DFT results

r2SCAN+rVV10 run on monoclinic FeNiSe4 (#12), nanosheet, 2-layer slab finished: average DOS within approximately ±0.2 eV of the Fermi level = 0.454 states/eV per atom, spin polarization ratio near the Fermi energy = -52.98 %, maximum atom-resolved spin moment = 1.977 Bohr magnetons
PBEsol run on monoclinic Al2CoPd3Pt3 (#8) finished: magnetization M = 0.23 μ_B/atom
HSE06 run on monoclinic PPt3Sr (#12), La_Sr defect, sublattice concentration 1/6 (remark: doubtful: the cells may differ in a second way, such as a distortion that only some of them made, so their differences needn't come from the stated change) finished: average DOS within approximately ±0.4 eV of the Fermi level = 0.260 states/eV per atom
BLYP run on Ti5Si3 (P63/mcm) finished: average DOS within approximately ±0.4 eV of the Fermi level = 0.745 states/eV per atom
BEEF-vdW run on trigonal BiCoCuSn (#156), (11-20)-oriented surface, 6.1 Å thick finished: electron work function = 4.48 eV
r²SCAN run on chalcopyrite As2CdSi, Y_Cd defect, sublattice concentration 1/8 (remark: doubtful: the moment doesn't fit the electron count, so bands are partly filled on this k-mesh) finished: total magnetic moment per cell = 0.805 Bohr magnetons, maximum atom-resolved spin moment = 0.129 Bohr magnetons
PBEsol run on orthorhombic Al5BaZn2 (#71) finished: bulk modulus B = 63 GPa
PET-OMAD-S (machine-learned potential) run on tetragonal ordered Sn0.25Si0.25Ge0.5 (#115), neutral v_Sn defect, 32-site supercell, all Δμ = 0 relative to the elemental phases finished: E_f = 1.85 eV
BEEF-vdW run on trigonal Co2P2Ti (#164), (11-20)-oriented surface, 7.2 Å thick finished: average DOS within approximately ±0.2 eV of the Fermi level = 1.077 states/eV per atom
HSE06 run on triclinic In3N2P (#1), neutral In_i defect, 24 atoms/cell finished: calculated energy separation between the highest filled and lowest empty states = 0.000 eV
r²SCAN run on monoclinic F8Zn2Zr (#12), (001)-oriented surface, 4.3 Å thick finished: ionisation energy = 8.66 eV
HSEsol run on orthorhombic CuK2S4V (#70) finished: calculated minimum vertical band gap = 2.481 eV
r²SCAN run on orthorhombic BaH4Mg (#63), (110)-oriented surface, 7.9 Å thick finished: surface energy = 0.59 J/m²
EV93 run on monoclinic Li2O4PbRb2 (#12) finished: electron effective mass m* = 0.51 m₀
PBEsol run on BaFe2H6 (P6/mmm), (10-11) surface, 9.2 Å film finished: magnetization M = 0.54 μ_B/atom
PET-OMat-S (machine-learned potential) run on orthorhombic LaMg2Y2 (#63), (001)-oriented surface, 8.2 Å thick finished: surface energy = 0.76 J/m²
r2SCAN+D3(BJ)-ATM run on rhombohedral N3Na, neutral Na_i defect, 32 atoms/cell finished: calculated largest energy gap near the Fermi level = 2.911 eV, calculated energy separation between the highest filled and lowest empty states = 0.000 eV
HSE06 run on perovskite HfS3Sr (#62), (100)-oriented surface, 7.0 Å thick finished: calculated minimum vertical band gap = 2.999 eV
HSE06 run on monoclinic BaO6V2 (#12), (010)-oriented surface, 7.5 Å thick finished: ionisation energy = 7.82 eV
LDA run on 1T-HfSe2 (#164), Re_Hf defect, sublattice concentration 1/18 (remark: doubtful) finished: total magnetic moment per cell = 0.000 Bohr magnetons, maximum atom-resolved spin moment = 0.000 Bohr magnetons
r²SCAN run on CaAgF4 (I4/mcm), Br substituting for F, 1 in 16 finished: substitutional energy = 2.87 eV
HSE06 run on tetragonal Cu5HfSc4 (#123), (101)-oriented surface, 9.4 Å thick finished: electron work function = 3.64 eV
LDA run on hexagonal Co3Ru3W2 (#187) finished: average DOS within approximately ±0.4 eV of the Fermi level = 0.969 states/eV per atom
PET-MAD-S 1.6 (machine-learned potential) run on SnGeSeTe (R3m), (010) surface, 10.4 Å film finished: surface energy = 0.39 J/m²
vdW-DF-C09 run on ordered Ba0.5Sr0.5Au2, (100)-oriented slab, ~7 Å slab cut parallel to {11-20} of the hexagonal parent structure, with Ni occupying the outermost Au sites finished: average DOS within approximately ±0.2 eV of the Fermi level = 1.354 states/eV per atom, spin polarization ratio near the Fermi energy = -55.58 %, maximum atom-resolved spin moment = 0.450 Bohr magnetons
r²SCAN run on orthorhombic ordered W0.5Mo0.5GeSi (#38) finished: length of lattice vector a = 4.616 Å, lattice parameter b = 4.621 Å, c = 7.993 Å
PBEsol run on Ta8Nb5 (P-1), (100) surface, 5.2 Å film finished: electron work function = 4.07 eV
r2SCAN+rVV10 run on CoCu2Al2 (I4mm), Mn substituting for Co, 1 in 5 finished: average DOS within approximately ±0.4 eV of the Fermi level = 0.391 states/eV per atom, spin polarization ratio near the Fermi energy = -21.59 %, total magnetic moment per cell = 7.031 Bohr magnetons, maximum atom-resolved spin moment = 3.530 Bohr magnetons
PBEsol run on trirutile-type NiO6Ta2, Mg_Ta defect, sublattice concentration 1/8 finished: total magnetic moment per cell = 5 Bohr magnetons, maximum atom-resolved spin moment = 1.193 Bohr magnetons
LDA (VWN) run on tetragonal Co2NiPdPt2 (#99) finished: average DOS within approximately ±0.4 eV of the Fermi level = 1.302 states/eV per atom, spin polarization ratio near the Fermi energy = -45.99 %, maximum atom-resolved spin moment = 1.867 Bohr magnetons
PBEsol run on tetragonal CaCoNiSi2 (#119), neutral Ni_Si defect, 25 atoms/cell finished: average DOS within approximately ±0.4 eV of the Fermi level = 0.666 states/eV per atom
HSE06 run on MgTiGa2 (P4/mmm), Sn substituting for Mg, 1 in 8 finished: substitutional energy = 0.82 eV